compound & symmetry & functional & average volume per atom [Å3/atom] \\
\hline
intermetallic Ir$_{7}$Zn & Fm-3m & rMS-RPBEl & 13.9 \\
SSeSrZn & R3m & B1WC & 22.2 \\